[r²SCAN + SOC] Sc4CoAu3 in P4/mmm: orbital moments (spins along c, Co) = 0.048 μB, orbital moments (spins along a, Co) = 0.054 μB
[r²SCAN shifted to the HSE06 gap + SOC] K4HgBi2 in R-3m: calculated onset above band gap = 0.54 eV, onset of direct absorption at 10 per μm = 1.58 eV, direct absorption at 589 nm = 12 per μm, efficiency of an ideal solar cell 0.5 μm thick by direct absorption = 12.6 %
[r²SCAN] Lu(SeO3)F in P21/c: hole mass (at 17° from the normal to the ab plane) = 1.4 m_e, hole mass (along b) = 8.4 m_e, hole mass (at 17° from a) = 9.4 m_e
[r²SCAN+rVV10] CdS in R3m: electron density of states mass = 0.16 m_e, effective density of conduction states at 300 K = 1.6e+18 per cm³, distance to the next conduction band = 1.59 eV, hole mass = 1.2 m_e, hole density of states mass = 2.0 m_e, effective density of valence states at 300 K = 6.9e+19 per cm³ [measured: CdS (P63mc): hole mass 0.8 m_e (300 K)]